Formula & Space group & Case & Theory & Remark & Mean ε_trans [%] \\
\hline
ordered Ta0.5Nb0.5MoCo4 & #156 & +2% uniaxial strain along [1-100] & DFT (PBEsol) & - & -0.519 \\
Fe2O3 & #167 & +1% uniaxial strain along [11-20] & DFT (PBE) & - & -0.473 \\
CuGeSb2Te5 & P3m1 & -0.5% uniaxial strain along [1-100] & rev-vdW-DF2 & - & 0.241 \\
hexagonal CuSe & - & -2% uniaxial strain along [0001] & DFT (PBEsol) & - & 0.295 \\
Bi2RuFeO6 & #146 & -3% uniaxial strain along [0001] & DFT (PBE) & - & 0.670 \\
ScInGa2O6 & #146 & -1% uniaxial strain along [1-100] & DFT (PBEsol) & - & 0.359 \\
CuAu-ordered InGaSb2 & P-4m2 & -2% uniaxial strain along [110] & DFT (PBEsol) & - & 0.701 \\
MoFeCo2P2 & #189 & +3% uniaxial strain along [0001] & DFT (PBE) & - & -0.784 \\
PbZnSSe & #156 & +1.5% uniaxial strain along [0001] & rev-vdW-DF2 & - & -0.045 \\
W3MoO12 & I4mm & +2% uniaxial strain along [110] & DFT-LDA & - & -0.709 \\
CaIn2Si2 & #99 & +0.5% uniaxial strain along [001] & DFT (PBEsol) & - & -0.096 \\
GeBi4Te7 & #164 & -1.5% uniaxial strain along [1-100] & rVV10 & - & 0.479 \\
PbSn4S5 & I4/mmm & +2% uniaxial strain along [110] & DFT (PBEsol) & - & -0.175 \\
NbMoS4 & #187 & -0.5% uniaxial strain along [11-20] & PBE+D3(BJ) & - & 0.092 \\
BP & P63/mmc & -0.5% uniaxial strain along [1-100] & rev-vdW-DF2 & - & 0.049 \\
RuIrNiCu & #25 & -1.5% uniaxial strain along [100] & DFT (PBE) & doubtful & 0.422 \\
RhCo & #164 & +1% uniaxial strain along [11-20] & DFT (PBE) & - & -0.271 \\
HfOsSi & #189 & +2.4% uniaxial strain along [11-20] & DFT (r2SCAN) & - & -0.675 \\
RhCuAl4 & #97 & -1% uniaxial strain along [110] & DFT (PBE) & - & 0.328 \\
ordered Ge0.625Sn0.375 & #156 & -3.6% uniaxial strain along [0001] & DFT (PBE) & - & 0.660 \\
1T-SnSSe & - & +3.6% uniaxial strain along [11-20] & PBE+D3(BJ) & - & -1.184 \\
tetragonal perovskite SrZrO3 & - & -3% uniaxial strain along [110] & DFT (PBE) & - & 0.575 \\
ordered GaAs0.4Sb0.6 & #160 & -1.5% uniaxial strain along [0001] & DFT (PBE) & - & 0.307 \\
InNO4 & #154 & -1% uniaxial strain along [11-20] & DFT (PBE) & - & 0.245 \\